Simulation summary

| Crystal | Space group | Case | Theory | Remark | Result |
|---|---|---|---|---|---|
| L12 AgPt3 | Pm-3m | r2SCAN structure | PBEsol | - | ballistic conductance per area (across the (001) plane) 1.09 ×10¹⁵ S/m²; ballistic conductance per area (across the (110) plane) 1.09 ×10¹⁵ S/m²; ballistic conductance per area (across the (111) plane) 1.06 ×10¹⁵ S/m² |
| LuRhIn | Pnma | r2SCAN structure, axes b < a < c | PBEsol | - | ballistic conductance per area (across the (001) plane) 0.264 ×10¹⁵ S/m²; ballistic conductance per area (across the (100) plane) 0.410 ×10¹⁵ S/m²; ballistic conductance per area (across the (010) plane) 0.556 ×10¹⁵ S/m²; ballistic conductance per area (across the (110) plane) 0.536 ×10¹⁵ S/m²; ballistic conductance per area (across the (101) plane) 0.362 ×10¹⁵ S/m²; ballistic conductance per area (across the (011) plane) 0.514 ×10¹⁵ S/m² |
| In4PbBi3 | I4/mcm | r2SCAN structure | LAK | without dispersion, so weakly bound layers or chains may lie too far apart | ballistic conductance per area (across the (001) plane) 0.173 ×10¹⁵ S/m²; ballistic conductance per area (across the (100) plane) 0.386 ×10¹⁵ S/m²; ballistic conductance per area (across the (110) plane) 0.364 ×10¹⁵ S/m²; ballistic conductance per area (across the (101) plane) 0.343 ×10¹⁵ S/m²; ballistic conductance per area (across the (111) plane) 0.345 ×10¹⁵ S/m² |
| L10 TiGa | P4/mmm | - | TASK | not checked against measurements | ballistic conductance per area (across the (001) plane) 0.616 ×10¹⁵ S/m²; ballistic conductance per area (across the (100) plane) 0.750 ×10¹⁵ S/m²; ballistic conductance per area (across the (110) plane) 0.822 ×10¹⁵ S/m²; ballistic conductance per area (across the (101) plane) 0.739 ×10¹⁵ S/m²; ballistic conductance per area (across the (111) plane) 0.814 ×10¹⁵ S/m²; ballistic conductance per area (mean over all planes) 0.760 ×10¹⁵ S/m² |